Computed values

- Bi1 Cl1 Mn1 S2 [#12]: SCAN (remark: doubtful: it includes the strain energy of another functional's geometry) formation energy from the elements -0.86 eV per atom
- Ni1 Ru3 Si8 [#166]: GGA-PBE formation energy from the elements -0.26 eV per atom
- Br1 Cs1 I5 Rb1 Sn1 [#44]: PET-MAD-S 1.6 (machine-learned potential) formation energy from the elements -1.26 eV per atom
- Mo2GeSn [P3m1]: GGA-PBE formation energy from the elements 0.44 eV per atom
- ordered Sc0.5In0.5N [#123]: optB88-vdW formation energy from the elements -1.12 eV per atom
- ordered MoS0.25Se1.75 [#156]: PBE+D3(BJ) formation energy from the elements -0.72 eV per atom
- F12 Ga1 Rb4 Ta1 [#164]: PET-MAD-S 1.6 (machine-learned potential) formation energy from the elements -3.27 eV per atom
- SnZnO2 [P4mm]: PBE+D3(BJ) formation energy from the elements -1.13 eV per atom
- Mg14AlSb [P-6m2]: SevenNet-l3i5 (machine-learned potential) formation energy from the elements -0.02 eV per atom
- Mn2CrCo [Pmm2]: PET-OMat-S (machine-learned potential) formation energy from the elements 0.03 eV per atom
- Pd2 Se2 Sn1 Te4 [#156]: GGA-PBE (remark: doubtful: it includes the strain energy of another functional's geometry) formation energy from the elements -0.16 eV per atom
- Pb5 S4 Se2 Zn1 [#12]: GGA-PBE formation energy from the elements -0.50 eV per atom
- C5 Ta4 V1 [#166]: PET-OMat-S (machine-learned potential) formation energy from the elements -0.59 eV per atom
- TiPtS4 [C2/m]: r2SCAN+rVV10 formation energy from the elements -0.98 eV per atom
- CuPt-ordered In0.5Ga0.5Sb: GGA-PBE formation energy from the elements -0.12 eV per atom
- ordered Sb2Se1.5Te1.5 [#5]: GGA-PBE (remark: doubtful: it includes the strain energy of another functional's geometry) formation energy from the elements -0.07 eV per atom
- Cu1 Ga1 S2 [#160]: GGA-PBE formation energy from the elements -0.40 eV per atom
- Hf1 N6 W2 Zr3 [#164]: MACE-MPA-0 (machine-learned potential) formation energy from the elements -0.94 eV per atom
- Ga4 O1 [#215]: DFT-LDA formation energy from the elements -0.36 eV per atom
- Sn3Ge2Si [P3m1]: GGA-PBE formation energy from the elements 0.11 eV per atom
- Si3C2Ge [P3m1]: GGA-PBEsol formation energy from the elements 0.17 eV per atom
- B1 O3 Y1 [#221]: MACE-MPA-0 (machine-learned potential) formation energy from the elements -2.40 eV per atom
- full-Heusler CrCo2Al: MACE-MPA-0 (machine-learned potential) formation energy from the elements -0.25 eV per atom
- Mn1 Ni2 Pt1 [#47]: PET-OMat-S (machine-learned potential) formation energy from the elements -0.14 eV per atom